Simulation summary

La2Ag2MgSe5 [C2/m]; r2SCAN+rVV10; net spin moment 0.00 Bohr magnetons per atom
AgCo(SeO$_3$)$_2$ [R3, No. 146]; r2SCAN+U; net spin moment 0.00 Bohr magnetons per atom
Cr2InAs3 [P3]; r2SCAN+rVV10 (remark: the magnetic order is undecided); net spin moment 0.36 Bohr magnetons per atom
Cu2Sn2O5 [P4/mmm]; r2SCAN+rVV10; net spin moment 0.00 Bohr magnetons per atom
HfV$_6$Rh [P1, No. 1]; DFT (r2SCAN); net spin moment 0.01 Bohr magnetons per atom
Ni$_2$Pd$_2$Au [I4/mmm, No. 139]; DFT (r2SCAN); net spin moment 0.40 Bohr magnetons per atom
Ta3Sb4 [I4/mmm]; r2SCAN+rVV10; net spin moment 0.00 Bohr magnetons per atom
Ca$_3$TbAlTi$_3$O$_{12}$ [Ibca, No. 73]; B3LYP (remark: 4f moments left out); net spin moment 0.00 Bohr magnetons per atom
Zr(CO$_3$)$_2$ [C2/c, No. 15]; r2SCAN+rVV10; net spin moment 0.00 Bohr magnetons per atom
NiVF$_4$ [Cmmm, No. 65]; r2SCAN+U; net spin moment 0.17 Bohr magnetons per atom
Ga$_2$RuO$_6$ [P4$_2$/mnm, No. 136]; DFT (r2SCAN) (remark: the magnetic order is undecided); net spin moment 0.22 Bohr magnetons per atom
Co$_2$Rh$_3$Be$_4$ [I4/mmm, No. 139]; DFT (r2SCAN); net spin moment 0.39 Bohr magnetons per atom